Calculated properties

| Formula | Symmetry | Theory | net magnetization [μB per atom] |
|---|---|---|---|
| Mn7CrO16 (manganese chromium oxide) | #10 | r²SCAN+U | 0.96 |
| Pd5Pt4Au | P4/mmm | r²SCAN | 0.24 |
| C4H16ClN8NpO6 | C2/c | r²SCAN+rVV10 | 0.06 |
| Cs2NpO4(O2) | Immm | r²SCAN | 0.00 |
| LiNiPO4 | Cmcm | r²SCAN+U | 0.00 |
| Ba5Mg | C2/m | r²SCAN | 0.00 |
| LaMnN3 (lanthanum manganese nitride) | #2 | r²SCAN | 0.00 |
| ZrCoSi (zirconium cobalt silicide) | #63 | r²SCAN | 0.00 |